lanthanum bismuth selenide LaBiSe (P4/nmm), (110) surface plane by r2SCAN -> γ_surf 0.56 J/m2
Ti3SiC2 (P63/mmc), (10-12) surface by r2SCAN -> γ_surf 2.39 J/m2
Ba5Sb2O2 (Cc) by r2SCAN -> shear modulus G 15 GPa, Young's modulus of elasticity 39 GPa
Ca2InN (P63/mmc) by r2SCAN -> incompressibility 44 GPa
sodium chromium oxide NaCr3O8 (C2/m) by HSE06 -> calculated smallest direct gap 3.37 eV, crystal density 3.15 g cm⁻³, decomposition energy (negative if stable) 24 meV atom⁻¹
AlSbO3(10-10) (R3m) by LDA -> γ_surf 1.20 J/m2
Y5Si6 (Cmmm), (111) surface by r2SCAN -> work function Φ 3.65 eV
Mg2ZnO3 (P-3m1) by HSE06 -> calculated bandgap energy 5.03 eV
YNi3Sn2 (P-62m), (10-10) surface by r2SCAN (remark: on (10−10), C next to Y, H to Ni and Y) -> r2SCAN activation energy for dissociation of adsorbed CH4 1.25 eV, ΔE‡_diss from CH4(g) (r²SCAN) 1.102 eV, r2SCAN TS energy for CH4 dissociation relative to the gas-phase molecule and clean surface 1.10 eV
Ga3O3(AsO4) (R3m), (10-11) surface plane by r2SCAN (remark: may be polar) -> γ_surf 1.39 J/m2
As2O3 (P21), Cl_i defect by the study of a defect (r²SCAN+rVV10, against HSE06's band edges, with one trapped carrier's self-interaction removed) -> defect formation enthalpy at mid-gap EF under the growth conditions most favourable to the defect 1.09 eV, energy to form the interstitial from its elemental reservoir at a mid-gap Fermi level -0.11 eV
zircon-type LuAsO4 by r2SCAN -> high-frequency dielectric constant ε∞ (r2SCAN) 3.43
magnesium molybdenum oxide Mg3MoO6 (R3), (10-14) surface plane by r2SCAN (remark: may be polar) -> γ_surf 1.18 J/m2
barium dysprosium bismuth oxide Ba2DyBiO6 (C2/m) by the study of doping limits (r²SCAN, against HSE06's band edges) -> n-type doping limit below the CBM 0.44 eV, p-type doping limit above the VBM 1.15 eV
MnSnTeO6 (P321) by r²SCAN+U -> volume per atom 12.0 Å^3/atom
scheelite-type BaWO4 by r2SCAN -> separation between the self-trapped electron level and the bottom of the conduction band 2.50 eV, EST (electron) 1.01 eV, W-site electron polaron level below the conduction band edge 2.50 eV